DFT results

r2SCAN+rVV10 run on Na2Si2Se5 (Cmcm) finished: net spin moment = 0.0 μ_B/atom